Simulation summary

Ag2Ga2TeS3 (C2, #5)
functional: an optimally tuned hybrid with spin-orbit coupling
calculated band-gap energy: 2.25 eV

Zr5Sn3 (P6_3/mcm, #193)
functional: r²SCAN+rVV10
mean atomic volume: 22.6 Å³ per atom

Ruddlesden–Popper Sr3Ti2O7 (I4/mmm), Mg on Ti's site
functional: r²SCAN, against HSE06's band edges
trap depth of the deepest defect level, relative to the nearest band edge: 0.81 eV

(1 0 5)-oriented Mn4Fe2Ga3 surface (I4/mmm, #139)
functional: r²SCAN
work function φ: 4.18 eV

Zr2Nb2C3 (C2/m, #12)
functional: r²SCAN
formation energy: -0.84 eV per atom

Zn15PtO16 (Cm, #8), spin polarisation off
functional: r²SCANh
mean atomic volume: 11.8 Å³ per atom

In4AsP3 (Amm2, #38)
functional: r²SCAN+rVV10
formation energy: -0.35 eV per atom

Cu3Nb2O8 (P-1, #2), point defect V_O⁰
functional: r²SCAN
change in net magnetic moment per vacancy: 2 μB

L21 Pd2TiIn
functional: r²SCAN+rVV10
mean atomic volume: 16.2 Å³ per atom

(0 1 0)-oriented NaBaGe surface (Cmcm, #63)
functional: r²SCAN
surface energy per unit area: 0.22 J m-2

Ti6PdSn (Pm-3, #200)
functional: r²SCAN
remark: the magnetic order is undecided
largest atom-resolved magnetic moment: 0.06 μB
saturation magnetisation μ_0M_s: 0.04 T
abs(P(E_F)): 7 %
energy of the lowest non-ferromagnetic order relative to the ferromagnetic state: 0.0 meV per magnetic atom

Zr3WN6 (R3, #146)
functional: HSE
calculated minimum direct band gap: 2.29 eV
calculated band gap including spin-orbit coupling: 2.23 eV

NiW23N48 (P1, #1)
functional: r²SCANh
largest atom-resolved magnetic moment: 1.69 μB
saturation magnetisation μ_0M_s: 0.03 T

HgCdTe2 (P-4m2), interstitial Se
functional: r²SCAN+rVV10
Se–host binding energy for a single guest atom: -0.97 eV
change in cell volume induced by one extra selenium atom: 11.3 Å3
ΔM_tot of the cell on adding one Se atom: 0.00 μB

double perovskite Sr2ScNbO6 (P2_1/c, #14)
functional: HSE
net magnetic moment μ: 0.00 Bohr magnetons per atom

Ba2Y2O5 (C2/m, #12), point defect B_i
functional: r²SCAN
remark: may include the filling of a band
B–host binding energy for a single guest atom: -3.02 eV

Ba8Sr23RhO32 (Pmmm, #47)
functional: PBE0
remark: the magnetic order is undecided
net magnetic moment μ: 0.02 Bohr magnetons per atom

(0 0 1)-oriented NbSiAs surface (P4/nmm, #129)
functional: r²SCAN
surface energy per unit area: 0.93 J m-2

(0 0 1)-oriented Sc2Ru5AlSi2 surface (P4/mbm, #127), slab: large
functional: r²SCAN
adsorption energy of H2O calculated with the r²SCAN functional: -1.00 eV
adsorption energy of NH3 calculated with the r²SCAN functional: -1.55 eV
adsorption energy of H2O relative to that of NH3 at the r²SCAN level: 0.541 eV

SrCa3Ti4O12 (Pm, #6)
functional: HSE
net magnetic moment μ: 0.00 Bohr magnetons per atom

Hg8Cd7RhO16 (C2/m)
functional: HSE
remark: with spin-orbit coupling
energy above the convex hull of competing phases: 41 meV per atom

SnNb2O6 (C2/c)
functional: r²SCAN for the defects, against the other code's G0W0 band edges
E_CBM(G0W0) − E_F at the n-type doping limit: 0.30 eV

MgCoNi (Amm2, #38)
functional: r²SCAN
ρ_calc: 6.02 g/cc
energy above the convex hull of competing phases: 36 meV per atom
cohesive energy (E_coh): 3.76 eV per atom
Fermi-level density of states: 0.63 per eV per atom

Dy2Sc3S6 (C2/m, #12)
functional: r²SCAN
remark: 4f levels left out
calculated band-gap energy: 0.00 eV

MgVO3 (P-1, #2)
functional: r²SCAN
net magnetic moment μ: 0.00 Bohr magnetons per atom

(0 1 1)-oriented orthorhombic nickel germanide surface
functional: PET-MAD, on structures that it relaxed and DFT didn't
remark: on (011), S next to Ge and Ni, H to Ge
dissociative adsorption energy of H2S with fragments on neighboring sites, relaxed and evaluated with a machine-learned potential: -1.06 eV

Zr2SnN (P6_3/mmc, #194)
functional: r²SCAN
bulk modulus B_0: 148 GPa

(1 1 0)-oriented β-Mn-type Mo3Co2N surface
functional: RPBE
O adsorption energy (RPBE): -1.12 eV
C adsorption energy (RPBE): 1.00 eV
ΔE_C* − ΔE_O* (RPBE): 2.12 eV

lutetium(III) iodide (P6_3/mmc, #194)
functional: HSE
calculated band-gap energy: 2.83 eV
observed: LuI3 (R-3): band gap = 4.2 eV

LaIr2Ge2 (P4/nmm, #129)
functional: r²SCAN
ρ_calc: 11.87 g/cc
energy above the convex hull of competing phases: -62 meV per atom
cohesive energy (E_coh): 6.06 eV per atom
Fermi-level density of states: 0.52 per eV per atom

NaIn7Te4Se16 (I-4, #82)
functional: r²SCAN+rVV10
remark: the magnetic order is undecided
net magnetic moment μ: 0.07 Bohr magnetons per atom

Ag2HgSiTe2S2 (C2, #5)
functional: an optimally tuned hybrid (PBE-based, with a spin-orbit correction)
calculated lowest direct band gap minus fundamental band gap from the optimally tuned hybrid: 0.03 eV